DFT results

| Compound | Symmetry | Method | Result |
|---|---|---|---|
| rhombohedral Fe<sub>6</sub>GaSi | R-3m, No. 166 | r²SCAN | formation energy -0.13 eV/atom |
| C5H4Cl2OS2 | C2/c | r²SCAN+D3(BJ)-ATM | theoretical energy gap 3.22 eV |